{"compound": "OH-terminated α-cristobalite SiO₂(101) bearing 4.9 single Si–OH groups per square nanometer", "system": "O atom (in C2H7HfO3Zn; bonded to H and Hf; accepting an H bond from O) of the adsorbed product of the step Hf-O-H* + ZnEt2 → Hf-O-ZnEt* + C2H6 (earlier: HfCl4 binds at O-H and loses Cl as HCl, then H2O replaces the grafted group's Cl with OH, releasing HCl (three times)), 0.61 nm⁻² coverage", "method": "r²SCAN+rVV10", "remark": "the product may have lower forms", "O–H bond length [Å]": 0.96, "O–Hf bond length [Å]": 1.98, "acceptor···H separation in the H bond accepted from O–H [Å]": 1.94, "height along the surface normal, measured from the adsorbate-free slab's topmost heavy atom [Å]": 1.7}
{"compound": "(1̄11)-oriented monoclinic HfO₂ after surface hydroxylation (2.3 × 10¹⁴ terminal and 2.3 × 10¹⁴ bridging OH groups/cm²)", "system": "surface O atom (bonded to H and 3 Hf; 1.1 Å below the adsorbate-free surface's top heavy atom) beside intact adsorbed acetylacetone (enol), 0.76 nm⁻² coverage", "method": "r²SCAN+rVV10", "remark": "at best metastable, as a reacted form is lower; a bond of the surface opens", "O–H bond length [Å]": 0.97, "shortest O-Hf bond distance [Å]": 2.34, "max. O-Hf bond distance [Å]": 2.39}
{"compound": "a-Al₂O₃ with OH coverage of 7.2 nm⁻²", "system": "surface O atom (bonded to H and Al, and to Al of the adsorbate; 0.1 Å below the adsorbate-free surface's top heavy atom) beside intact adsorbed AlMe2Cl, 0.90 nm⁻² coverage", "method": "r²SCAN+rVV10", "remark": "one small patch, and a learned potential made the glass; the surface is metastable, as it has a lower form; a bond of the surface opens", "O–H bond length [Å]": 0.96, "O–Al bond length [Å]": 1.83, "O(surface)-Al(adsorbate) bond distance [Å]": 1.84}